First-principles data

| crystal | symmetry | method | net magnetic moment [μB/atom] |
|---|---|---|---|
| K2ReBr2Cl4 | I4/m, #87 | r²SCAN+rVV10 | 0.0 |
| Fe9NbO16 | Pc | r²SCAN+U | 0.0 |
| K4Mn3H2S6 | C2 | r2SCAN | 0.3 |
| Li2Mo3Se4 | P1, #1 | r2SCAN | 0.0 |